r2SCAN-D4//ωB97X-D3(BJ) gives gaseous MgMe2 (name: dimethylmagnesium) (remark: not checked against measurements; the ion is at best metastable) an AEA of 0.18 eV and an anion VDE of 0.52 eV.

ωB97M-V//ωB97X-D3(BJ) predicts that gaseous HOCO2 (remark: not checked against measurements) has an AEA of 3.65 eV.

ωB97M-V//ωB97X-D3(BJ) gives gaseous Si(OMe)3(OAc) (name: (acetato)trimethoxysilane) (remark: not checked against measurements; the ion is at best metastable) an AEA of -0.44 eV and an anion VDE of 1.81 eV.

PBE0-D3(BJ)//ωB97X-D3(BJ) predicts that gaseous RhCp(cod) (name: (1,5-cyclooctadiene)(cyclopentadienyl)rhodium) (remark: not checked against measurements; the ion is at best metastable) has an AEA of -0.28 eV and an anion VDE of 0.25 eV.

ωB97M-V//ωB97X-D3(BJ) gives gaseous GaCl2(SMe2) (name: dichloro(dimethyl sulfide)gallium) (remark: not checked against measurements) an AEA of 2.58 eV.

r2SCAN-D4//ωB97X-D3(BJ) predicts that gaseous SnMe2(NH2)2 (name: diamidodimethyltin) (remark: not checked against measurements; the ion is at best metastable) has an AEA of -0.15 eV and an anion VDE of 0.84 eV.

ωB97M-V//ωB97X-D3(BJ) predicts that gaseous P(NHMe)2 (name: bis(methylamido)phosphorus) (remark: not checked against measurements) has an AEA of 0.53 eV.

ωB97M-V//ωB97X-D3(BJ) gives gaseous C6H4I (SMILES Ic1[c]cccc1) (remark: not checked against measurements) an AEA of 1.85 eV.

r2SCAN-D4//ωB97X-D3(BJ) predicts that gaseous Hf(NEtMe)3 (name: tris(ethylmethylamido)hafnium) (remark: not checked against measurements; more diffuse functions might bind the anion more) has an AEA of 0.03 eV and an anion VDE of 0.12 eV.

B2GP-PLYP-D3(BJ)//ωB97X-D3(BJ) predicts that gaseous Ni(CO)3(NCMe) (name: (acetonitrile)tricarbonylnickel) (remark: not checked against measurements; the double hybrid and the other functionals disagree; spin-contaminated) has an EA_ad (anion is a loosely bound fragment complex) of 0.12 eV.

CCSD(T)//ωB97X-D3(BJ) gives gaseous Li(O2CH) (name: (formato)lithium) (remark: not checked against measurements; more diffuse functions might bind the anion more) an AEA of 0.21 eV and an anion VDE of 0.24 eV.

CCSD(T)//ωB97X-D3(BJ) gives gaseous ZrF2(OH)2 (name: difluorodihydroxozirconium) (remark: not checked against measurements; the ion is at best metastable; a dipole-bound anion wouldn't show in this basis) an AEA of -0.11 eV.

r2SCAN-D4//ωB97X-D3(BJ) gives gaseous CuCp(N2) (name: (cyclopentadienyl)(dinitrogen)copper) (remark: not checked against measurements; the ion is at best metastable) an AEA of -0.05 eV and an anion VDE of 0.84 eV.

CCSD(T)//ωB97X-D3(BJ) predicts that gaseous TeO2 (name: tellurium dioxide) has an AEA of 2.12 eV.

PBE0-D3(BJ)//ωB97X-D3(BJ) gives gaseous SiCl3Br (name: bromotrichlorosilane) (remark: not checked against measurements) an AEA of 1.00 eV and an anion VDE of 2.91 eV.

PBE0-D3(BJ)//ωB97X-D3(BJ) gives gaseous MoF(NH2) (name: amidofluoromolybdenum) (remark: not checked against measurements; a ground state's spin is unsure) an AEA of 0.54 eV and an anion VDE of 0.58 eV.